Simulation summary

Formula; Symmetry; Case; Theory; Remark; Surface formation energy [J m⁻²]
Rh-Co-Al compound Rh5CoAl4; P4/mmm; (110) face, 4.2 Å thick film; DFT-HSE06; doubtful: it includes the strain energy of another functional's geometry; 2.1
ScNi2Zn; P4/mmm; (110) surface, 4.4 Å film; DFT-HSE06; doubtful: it includes the strain energy of another functional's geometry; 1.3
Co-Pt-Ni compound CoPt2Ni; R-3m; (11-20) face, 8.0 Å thick film; DFT-HSE06; doubtful: it includes the strain energy of another functional's geometry; 2.1
CaCoMnGe2; I-4m2; (100) surface, 3.9 Å film; DFT (LDA); doubtful: it includes the strain energy of another functional's geometry; 1.6
plutonium antimonide (PuSb); Fm-3m; (001) face, 12.3 Å thick film; DFT-r2SCAN; -; 0.6
gallium antimonide (GaSb); R-3m; (11-20) face, 8.7 Å thick film; HSE12s; doubtful: it includes the strain energy of another functional's geometry; 0.6
Ba2Mg3Pt2; C2/m; (110) surface, 12.0 Å film; BEEF-vdW; doubtful: it includes the strain energy of another functional's geometry; 0.8
calcium lead telluride (Ca4PbTe5); I4/mmm; (100) face, 6.7 Å thick film; DFT-PBEsol; -; 0.7
Ba3Pd4Zn4; I-43m; (100) surface, 7.9 Å film; DFT-HSE06; doubtful: it includes the strain energy of another functional's geometry; 0.8
TaAsTe; Immm; (001) face, 6.4 Å thick film; BLYP; doubtful: it includes the strain energy of another functional's geometry; 0.5
rubidium chromium chloride (Rb2CrCl4); I4/mmm; (001) face, 7.9 Å thick film; PBEsol+U; doubtful: it includes the strain energy of another functional's geometry; 0.1
Sr-Mg-Pt compound SrMg2Pt; R3m; (11-20) face, 13.8 Å thick film; DFT-r2SCAN; -; 0.8